Computed values

baddeleyite-type TaON by Slack's formula on r2SCAN's elastic constants => lattice thermal conductivity at 300 K from the Slack model 16.3 W/m·K